At the HSE06 level, a Si vacancy near the SiO₂/Si(111) interface (1.5 Å into the Si from interface 2, at a site bonded to 4 Si) (remark: one site in one model; one charge is only metastable; a nearby site is lower; a lower state of another sort isn't counted; includes a wider rearrangement of the stack; the carrier is trapped on other atoms nearby; this method missed its lab check) shows a transition level above valence band of Si (-1/-2) of 1.62 eV, a transition level below conduction band of Si (-1/-2) of -0.49 eV, a transition level above valence band of amorphous SiO2 (-1/-2) of 5.27 eV and a transition level below conduction band of amorphous SiO2 (-1/-2) of 2.21 eV.
At the TASK level, an O vacancy near the interface of HfO2/SiO2 on Si(001) (model 2) (1.0 Å into the amorphous SiO2 from interface 1, the upper (001) face of Si against SiO2) (remark: one site in one model; one charge is only metastable; the same calculation in HSE06 missed its lab check) shows a transition level above valence band of Si (+2/+1) of -0.03 eV, a transition level above valence band of Si (+2/0) of -0.94 eV and a transition level above valence band of Si (+1/0) of -1.85 eV.
According to r2SCAN, substitutional B on a threefold-coordinated Si site with three Si neighbors near the HfO₂/Si(001) interface (0.7 Å into the Si from interface 2, the lower (001) face of Si against HfO2) (remark: one site in one model; one charge is only metastable; the same calculation in HSE06 missed its lab check) has a transition level above valence band of Si (-1/-2) of 1.11 eV.
According to TASK, an ordinary Si-Si bond with one extra Cl, near the interface of Si₄O₅N₂ with Si(001) (1.0 Å into the Si from interface 1) (remark: one site in one model; a metastable level in HSE06; the defect moves or rebonds away from this site; its rebonding leaves an atom further out short of a bond; the same calculation in HSE06 missed its lab check) has a transition level above valence band of Si (+1/0) of 0.40 eV.